Computed values

When Ag3ZnCd6Sr in Amm2 is calculated with DFT (r2SCAN), the mean distance from Ag to its 8 nearest neighbours is 2.869 Å.